compound & case & method & remark & smallest-magnitude principal value of the ¹⁴N hyperfine tensor [MHz] & intermediate-magnitude principal value of the ¹⁴N hyperfine tensor [MHz] & A(¹⁴N) principal value (largest in magnitude) [MHz] & core spin-polarisation contribution to the ¹⁴N Fermi contact term [MHz] \\
\hline
beta-silicon nitride & P atom occupying a Si lattice site (PSi), charge -2, spin 1/2, about C1 symmetry, nucleus: N with 2 Si at 1.73 Å and 1 P at 1.76 Å, 1.76 Å from the atom with the most spin & DFT-HSE06 & this charge is never the stable one & -1.31 & -1.78 & 6.24 & -2.17 \\